N2O(ads) → NO(ads) + N(ads) on Ru(0001) with 1.3 nm⁻² of preadsorbed 2,4-dimethylpentadienyl (1.59 nm² cell, dmpd: 2,4-dimethylpentadienyl) was studied in rev-vdW-DF2, where its N-N distance in the transition state (breaking bond) equals 1.64 Å, its magnitude of the transition state's imaginary frequency (rigid slab) equals 333 cm-1, its net Bader charge on the adsorbate in the transition state equals -1.27 e and its zero-point correction to the forward barrier equals -0.02 eV.